Relaxed structures from a DFT study of a 6-layer stack of MoS2 in AbA BcB CaC AbA CaC AbA stacking; sites lettered from the bottom, anions in capitals

They can include metastable forms, forms that only their symmetry keeps from distorting, and reference structures, such as a clean host or a free molecule. Many lattices were held, and may come from another functional.

A free-standing sheet (6 Mo and 12 S atoms), relaxed in r2SCAN+rVV10:
18
Lattice="2.7463 -1.5856 0 2.7463 1.5856 0 0 0 49" pbc="T T F"
S 0 0 7.404
Mo 1.831 0 8.962
S 0 0 10.521
S 1.831 0 13.625
Mo 3.662 0 15.183
S 1.831 0 16.741
S 3.662 0 19.836
Mo 0 0 21.394
S 3.662 0 22.953
S 0 0 26.046
Mo 1.831 0 27.604
S 0 0 29.163
S 3.662 0 32.259
Mo 0 0 33.817
S 3.662 0 35.375
S 0 0 38.481
Mo 1.831 0 40.039
S 0 0 41.598

A free-standing sheet (6 Mo and 12 S atoms), relaxed in rev-vdW-DF2:
18
Lattice="2.7394 -1.5816 0 2.7394 1.5816 0 0 0 49" pbc="T T F"
S 0 0 7.53
Mo 1.826 0 9.101
S 0 0 10.673
S 1.826 0 13.689
Mo 3.653 0 15.26
S 1.826 0 16.833
S 3.653 0 19.848
Mo 0 0 21.419
S 3.653 0 22.992
S 0 0 26.007
Mo 1.826 0 27.579
S 0 0 29.151
S 3.653 0 32.167
Mo 0 0 33.739
S 3.653 0 35.311
S 0 0 38.329
Mo 1.826 0 39.9
S 0 0 41.472

A free-standing sheet (6 Mo and 12 S atoms), relaxed in optB86b-vdW:
18
Lattice="2.7376 -1.5805 0 2.7376 1.5805 0 0 0 49" pbc="T T F"
S 0 0 7.477
Mo 1.825 0 9.048
S 0 0 10.621
S 1.825 0 13.658
Mo 3.65 0 15.229
S 1.825 0 16.802
S 3.65 0 19.837
Mo 0 0 21.409
S 3.65 0 22.982
S 0 0 26.017
Mo 1.825 0 27.589
S 0 0 29.162
S 3.65 0 32.198
Mo 0 0 33.77
S 3.65 0 35.343
S 0 0 38.381
Mo 1.825 0 39.953
S 0 0 41.525

A free-standing sheet (6 Mo and 12 S atoms), relaxed in LDA:
18
Lattice="2.7023 -1.5602 0 2.7023 1.5602 0 0 0 49" pbc="T T F"
S 0 0 7.916
Mo 1.802 0 9.472
S 0 0 11.032
S 1.802 0 13.919
Mo 3.603 0 15.477
S 1.802 0 17.036
S 3.603 0 19.933
Mo 0 0 21.49
S 3.603 0 23.05
S 0 0 25.948
Mo 1.802 0 27.507
S 0 0 29.065
S 3.603 0 31.964
Mo 0 0 33.523
S 3.603 0 35.081
S 0 0 37.972
Mo 1.802 0 39.529
S 0 0 41.087
